Formula  Space group  Method  Remark  Result
NiTeO₄  No. 14  r2SCAN+U  not an altermagnet  current spin polarization along the optimal direction 0.00 %; maximum altermagnetic splitting ΔE_max 0.00 eV; average altermagnetic (AM) splitting of opposite-spin bands 0.000 eV
cobalt manganese fluoride Co₃MnF₁₂  No. 2  r2SCAN+U  -  current spin polarization along the optimal direction 0.00 %; maximum altermagnetic splitting ΔE_max 0.00 eV; average altermagnetic (AM) splitting of opposite-spin bands 0.000 eV
strontium vanadium oxide Sr₈V₆O₁₉  No. 5  r2SCAN+U  not an altermagnet  current spin polarization along the optimal direction 0.00 %; maximum altermagnetic splitting ΔE_max 0.00 eV; average altermagnetic (AM) splitting of opposite-spin bands 0.000 eV
strontium copper oxide SrCu₃O₄  No. 123  r2SCAN+U  not an altermagnet  current spin polarization along the optimal direction 0.00 %; maximum altermagnetic splitting ΔE_max 0.00 eV; average altermagnetic (AM) splitting of opposite-spin bands 0.000 eV
MgNi4O8  R-3m  r2SCAN+U  not an altermagnet  current spin polarization along the optimal direction 0.00 %; maximum altermagnetic splitting ΔE_max 0.00 eV; average altermagnetic (AM) splitting of opposite-spin bands 0.000 eV
barium iridium oxide BaIrO₄  No. 2  r2SCAN meta-GGA  not an altermagnet  current spin polarization along the optimal direction 0.00 %; maximum altermagnetic splitting ΔE_max 0.00 eV; average altermagnetic (AM) splitting of opposite-spin bands 0.000 eV
FeV2O5  P-1  r2SCAN+U  -  current spin polarization along the optimal direction 0.00 %; maximum altermagnetic splitting ΔE_max 0.00 eV; average altermagnetic (AM) splitting of opposite-spin bands 0.000 eV; energy gain of the most stable altermagnetic configuration over the lowest non-altermagnetic one -9.8 meV per magnetic atom
Gd2Ni2O5  P4/mmm  r2SCAN+U  not an altermagnet  current spin polarization along the optimal direction 0.00 %; maximum altermagnetic splitting ΔE_max 0.00 eV; average altermagnetic (AM) splitting of opposite-spin bands 0.000 eV